Compound  Symmetry  Theory  CBM effective mass [m_e]
Li4H3Cl  Pm-3m  PBE+D3(BJ)  0.50